Formula	Symmetry	Theory	Formation energy from the elements [eV atom⁻¹]
Ba₄ZrSnO₈	#65	r2SCAN meta-GGA	-3.0
Ba₆Zn₅Al₂Si₇	#156	r2SCAN meta-GGA	-0.4
LaBiO₂Te	#156	r2SCAN+D4	-2.0
AgFe₂OF₅	#44	r2SCAN+U	-2.1